Within LDA, a neutral nitrogen vacancy (site 1 of 2) in Zr₄AlN₃ [P6₃/mmc] (supercell of 48 atoms) is found to have a density of states within about 0.4 eV of the Fermi level of 0.306 states/eV per atom.
A neutral Ru-on-Pt antisite (4-fold site) in Zr2RuPt3Si4 [P-4m2] (30-atom cell) was studied in r2SCAN+D3(BJ)-ATM, where its density of states within about 0.4 eV of the Fermi level equals 0.460 states/eV per atom.
Within r2SCAN+SOC, a neutral hydrogen interstitial defect in Ti₃WMo₂B₄ [Amm2] (supercell of 30 atoms) is found to have a density of states within about 0.4 eV of the Fermi level of 0.308 states/eV per atom.
Within PBEsol, In substituting for Sn (site 2 of 2) in PbSn2HgTe4 [P2/m] (12.5% In) is found to have a density of states within about 0.4 eV of the Fermi level of 0.374 states/eV per atom.
Ca₂Zn₆Si₃ [P31m] was studied in MS-PBEl, where its density of states within about 0.4 eV of the Fermi level equals 0.219 states/eV per atom.
Zn substituting for Nb (5-fold site) in gamma-Nb4N3 [I4/mmm] (1 in 20) was studied in HSE06, where its density of states within about 0.4 eV of the Fermi level equals 0.303 states/eV per atom.
Substitutional palladium on the platinum site in Ca₃Pt₂In₃ [P31m] (1 out of 6) was studied in LDA, where its density of states within about 0.4 eV of the Fermi level equals 0.556 states/eV per atom.
Within rev-vdW-DF2, Pd12Ag3Ge [P4/mmm] is found to have a density of states within about 0.4 eV of the Fermi level of 0.913 states/eV per atom.
Within r2SCAN+rVV10, Ba₃Fe₂InO₉ [P3̄m1] is found to have a density of states within about 0.4 eV of the Fermi level of 0.143 states/eV per atom, a spin polarisation near the Fermi level of 59.02 % and a largest spin moment on one atom of 3.009 μB.
Within optPBE-vdW, a neutral tellurium vacancy in MnNiSTe [R3m] (supercell of 28 atoms) is found to have a density of states within about 0.4 eV of the Fermi level of 0.647 states/eV per atom, a spin polarisation near the Fermi level of 32.62 %, a net spin moment of the cell of 23.3 μB and a largest spin moment on one atom of 3.661 μB.
Rh₂₁Ni₂Pt [Immm] was studied in r2SCAN, where its density of states within about 0.4 eV of the Fermi level equals 1.306 states/eV per atom, its spin polarisation near the Fermi level equals -1.48 %, its largest spin moment on one atom equals 1.061 μB and its energy of mixing from Rh7Pt and Rh7Ni in the Fm-3m structure equals 3.834 meV/atom.
Within PBEsol, a neutral bismuth vacancy in BaCuBiAs [P4/nmm] (supercell of 32 atoms) is found to have a density of states within about 0.4 eV of the Fermi level of 0.575 states/eV per atom.